| compound | symmetry | system | theory | result |
|---|---|---|---|---|
| YS2 | P42/mnm | - | r²SCAN | reflectivity R(λ = 589 nm) 3.619 %; optical constant n at 589 nm 1.229; extinction coefficient κ (λ = 589 nm) 0.363; optical constant n at 193 nm 2.059; extinction coefficient κ (λ = 193 nm) 0.800 |
| SnGeS₃ | P-31m | lattice parameters set to SnGeSe₃ values | r²SCAN+rVV10 | reflectivity R(λ = 589 nm) 28.75 %; optical constant n at 589 nm 3.118; extinction coefficient κ (λ = 589 nm) 0.739; optical constant n at 193 nm 1.663; extinction coefficient κ (λ = 193 nm) 2.090 |
| ZrRuSi | P-62m | - | MS-B86bl | reflectivity R(λ = 589 nm) 55.05 %; optical constant n at 589 nm 4.347; extinction coefficient κ (λ = 589 nm) 3.176; optical constant n at 193 nm 1.907; extinction coefficient κ (λ = 193 nm) 1.778 |
| TaP | I41md | - | rMGGAC | reflectivity R(λ = 589 nm) 46.31 %; optical constant n at 589 nm 3.971; extinction coefficient κ (λ = 589 nm) 2.208; optical constant n at 193 nm 2.488; extinction coefficient κ (λ = 193 nm) 2.337 |
| LaYbH₂O₄ | Pm | -2.4% (100) biaxial strain | HSE06+BSE | reflectivity R(λ = 589 nm) 11.36 %; optical constant n at 589 nm 2.017 |
| Rb₂SnClBr₅ | I4mm | - | HSE | reflectivity R(λ = 589 nm) 8.531 %; optical constant n at 589 nm 1.825; extinction coefficient κ (λ = 589 nm) 0.000; optical constant n at 193 nm 2.542; extinction coefficient κ (λ = 193 nm) 0.253 |
| MgNbCo4Ga2 | P4/mmm | - | r²SCAN | reflectivity R(λ = 589 nm) 52.47 %; optical constant n at 589 nm 4.185; optical constant n at 193 nm 1.855; extinction coefficient κ (λ = 193 nm) 2.079 |
| Hf6CoGa2 | P-62m | at 16 GPa | OFR2 | reflectivity R(λ = 589 nm) 50.84 %; optical constant n at 589 nm 3.396; extinction coefficient κ (λ = 589 nm) 2.882; optical constant n at 193 nm 1.683; extinction coefficient κ (λ = 193 nm) 2.337 |
| Li₈In | I4/mmm | lattice parameters set to Li₈Ag values | r²SCAN | reflectivity R(λ = 589 nm) 83.63 %; optical constant n at 589 nm 0.568; extinction coefficient κ (λ = 589 nm) 3.379; optical constant n at 193 nm 0.506; extinction coefficient κ (λ = 193 nm) 1.184 |
| Ru₂RhNi₂Ga₅ | R-3m | [0001] axis strained uniaxially by +0.5% | GGA-PBEsol | reflectivity R(λ = 589 nm) 47.63 %; optical constant n at 589 nm 2.868; extinction coefficient κ (λ = 589 nm) 2.635; optical constant n at 193 nm 2.467; extinction coefficient κ (λ = 193 nm) 2.455 |
| TiMn₄Al | F-43m | -3% (111) biaxial strain | GGA-PBEsol | reflectivity R(λ = 589 nm) 64.44 %; optical constant n at 589 nm 3.236; extinction coefficient κ (λ = 589 nm) 4.297; optical constant n at 193 nm 0.867; extinction coefficient κ (λ = 193 nm) 2.175 |
| Ru6Al4SiGe | C2/m | +1% uniaxial strain along [100], other dimensions held | r²SCAN | reflectivity R(λ = 589 nm) 25.80 %; optical constant n at 589 nm 2.427; extinction coefficient κ (λ = 589 nm) 1.157; optical constant n at 193 nm 2.667; extinction coefficient κ (λ = 193 nm) 1.209 |